{"compound": "amorphous InGaZnO4", "system": "Zn atom (bonded to 4 O; 3.07 Å from the defect) at an O vacancy holding two H (charge +2; as one H on metal and a hydroxyl; the missing O was bonded to 1 In and 2 Ga; nearest metals Ga at 1.9 Å, Ga at 2.1 Å, In at 2.3 Å, Zn at 2.9 Å and Zn at 3.1 Å)", "method": "HSE06 on r2SCAN geometries", "remark": "such values missed their lab check; a learned potential made the glass; includes a lasting rearrangement of the glass", "⁶⁷Zn quadrupole coupling C_Q (eQV_zz/h) [MHz]": -26.1}